compound & space group & theory & minimum distance from Ga to any other atom [Å] \\
\hline
Sc$_3$GaO & C2/c, No. 15 & r2SCAN & 2.845 \\